First-principles data

compound & space group & functional & result & experimental value \\
\hline
HfCs$_2$Se$_3$ & Cmcm & GGA-PBE & atomic volume 38.5 Å³/atom & - \\
Sr2BiFeO6 & P21/c & r2SCANh & site magnetic moment (max.) 3.95 μ_B; saturation magnetisation μ_0M_s 0.00 T; energy change from FM to the most stable non-FM ordering -84 meV per magnetic atom & - \\
Mo$_3$P & Pm$\bar{3}$n & r²SCAN & volumetric mass density 9.28 g/cm3; cohesive energy (E$_{coh}$) 5.23 eV per atom; electronic DOS g(E$_F$) 0.54 per eV per atom & Mo3P (α-V3S type, I-42m): density = 9.07 g/cm³ (298 K) \\
InKI$_4$ & I$\bar{4}$ & r²SCAN & volumetric mass density 3.67 g/cm3; energy relative to the most stable decomposition products 30 meV/atom; cohesive energy (E$_{coh}$) 2.38 eV per atom & - \\
AlSc$_3$O$_6$ & Ia$\bar{3}$ & r2SCANh & calculated smallest direct band-gap energy E$_g$,dir 4.58 eV; volumetric mass density 3.89 g/cm3 & - \\
LaScB$_2$O$_6$ & R$\bar{3}$c & r²SCAN & formation energy per atom -3.30 eV per atom & - \\
V$_3$CN & Fddd & r²SCAN & atomic volume 10.0 Å³/atom & - \\
UScO$_4$ & C2/c & HSE & calculated bandgap 2.65 eV & - \\
WCoCl$_5$ & Cmme & r2SCAN+U & volumetric mass density 3.47 g/cm3; energy relative to the most stable decomposition products 55 meV/atom & - \\
LaNaSe$_2$ & I4$_1$/amd & r²SCAN & bulk modulus K 41 GPa & - \\
Ti$_7$O$_9$ & P$\bar{6}$ & GGA-PBE & G 151 GPa; Young's modulus E 373 GPa & - \\
LiTiVO4 & Imma & r2SCAN+U & atomic volume 10.5 Å³/atom & - \\
CaICl & P2$_1$/c & r2SCAN+rVV10 & volumetric mass density 3.17 g/cm3; energy relative to the most stable decomposition products 29 meV/atom; cohesive energy (E$_{coh}$) 3.96 eV per atom & - \\
TlSO3F & R-3m & HSE & calculated bandgap 5.92 eV & - \\
WF5 & C2/c & r2SCAN+U+rVV10 & volumetric mass density 5.88 g/cm3; energy relative to the most stable decomposition products 56 meV/atom & - \\
Fe$_2$ScB$_2$ & I4/mmm & GGA-PBE & magnetization M 0.60 μB per atom & - \\